First-principles data

TiPt₂S₂Se₄ [P3m1] by r²SCAN+D3(BJ) => ΔH_f -0.77 eV per atom
Ca₂BiTaO₆ [Amm2] by rSCAN (remark: doubtful) => directionally averaged hole effective mass (harmonic mean) 1.530 m_0